First-principles data

two paired substitutional Sc on Al sites at the 180° domain boundary on the (21-30) plane in wurtzite AlN, an IDB* with a kink every 2½ cells, whose step moves those kinks, charge 0, defect at (0.333, 0.667, 0) and (-0.667, 0.667, 0) of the non-polar parent's cell, one defect per 82 Å² of wall; r²SCAN+rVV10 (remark: not checked against measurements); highest overall climb for the wall to pass the defect (easier direction) 1.129 eV; highest overall climb for the wall to pass the defect (harder direction) 1.171 eV; barrier for the same area of wall without the defect 1.025 eV
Mg in place of Al paired with Hf in place of Al at the 180° domain wall on (10-10) in wurtzite AlN, the zigzag inversion boundary IDB*, charge 0, defect at (0.333, 0.667, 0) and (-0.667, -0.333, 0) of the non-polar parent's cell, one defect per 93 Å² of wall, wall moving held flat; r²SCAN+rVV10 (remark: not checked against measurements); highest overall climb for the wall to pass the defect (easier direction) 3.243 eV; highest overall climb for the wall to pass the defect (harder direction) 3.307 eV; barrier for the same area of wall without the defect 3.109 eV